First-principles data

compound, symmetry, functional, softest optical mode frequency at q = 0 (negative if unstable) [1/cm]
HfRu2Ge2, "I4/mmm, tetragonal", DFT (PBEsol), 65.80